Calculated properties

HSE06 gives ordered Cd0.4Zn0.6S0.8Se0.2 (010) in Imm2 (7.9 Å thick film) a calculated direct gap Eg,dir of 2.511 eV.